crystal, space group, functional, remark, formation energy from the elements [eV atom⁻¹]
Ti2Ir, I4/mmm, mBEEF, doubtful: it includes the strain energy of another functional's geometry, -0.76